carborundum [F4̄3m], under uniaxial tension along [211], all other stress components relaxed
functional: DFT (r2SCAN)
shortest Si–C bond length at peak stress among bonds present in the unstrained crystal: 1.87 Å
longest Si-C distance at maximum stress among pairs that are neighbours in the undeformed lattice: 2.23 Å